formula, symmetry, theory, remark, total magnetic moment per atom [μB per atom], measured
MgRu₂Si₂, "I4/mmm, tetragonal", DFT-r2SCAN, -, 0.00, -
KMnO₂, "Pmmn, orthorhombic", r²SCAN+U+rVV10, -, 0.00, -
LiMn₆Ge₆, "P6/mmm, hexagonal", DFT-r2SCAN, the magnetic order is undecided, 1.10, -
Li₂(N₃)Cl, "P4₂/mmc, tetragonal", DFT-PBE, -, 0.00, -
La₂CrRuO₆, "P2₁/c, monoclinic", DFT-r2SCAN, -, 0.00, -
SrCuBi, P63/mmc, DFT-r2SCAN, -, 0.00, -
LuAgF4, P-6, DFT-r2SCAN, -, 0.00, -
K₄PdSn₄, "I222, orthorhombic", DFT-r2SCAN, -, 0.00, -
RbSmPb, "Pnma, orthorhombic", DFT-r2SCAN, 4f moments left out, 0.00, -
Cs₂SrMgF₆, "Fm-3m, cubic", DFT-PBE, -, 0.00, -
MgIn₂Cl₄, "I-42d, tetragonal", DFT-PBE, -, 0.00, -
KLaCoO₄, "P4/nmm, tetragonal", r²SCAN+U, the magnetic order is undecided, 0.00, -
S₃I, "C2/m, monoclinic", r²SCAN+D4, -, 0.00, -
WSeS (tungsten sulfoselenide), "R3m, rhombohedral", r²SCANh, -, 0.00, -
ScTi₄Al₈, "C2/m, monoclinic", DFT-r2SCAN, -, 0.00, -
orthorhombic indium monosulfide, -, r²SCAN+rVV10, -, 0.00, -
BiInGe₃Te₅, "R3m, rhombohedral", r²SCAN+rVV10, -, 0.00, -
LaMg₂Zn₄, "P4/nmm, tetragonal", DFT-r2SCAN, -, 0.00, -
MnS₂ (manganese disulfide), "P2₁/c, monoclinic", DFT-r2SCAN, -, 0.00, -
URhSn, "P-62m, hexagonal", DFT-r2SCAN, the magnetic order is undecided, 0.00, -
HfIrGa, "P-62m, hexagonal", DFT-PBE, -, 0.00, -
Cd₂CrO₄, "Fd-3m, cubic", DFT-PBE, -, 0.00, -
VAu4, I4/m, DFT-PBE, -, 0.00, saturation moment per atom 0.184 μB (Ni4Mo type)
Li11Fe2N7, P1, DFT-r2SCAN, -, 0.00, -